Simulation summary

MgNi2Si2 [I4/mmm, No. 139] by vdW-DF3-opt2 → DOS near EF (about ±0.2 eV) 0.501 states/eV per atom
Ti2VC2 [C2/m], neutral V vacancy, 30-atom cell by HSEsol (remark: doubtful: the average over energy may be far from the value at the Fermi level itself, and can even change the other way) → DOS near EF (about ±0.4 eV) 0.365 states/eV per atom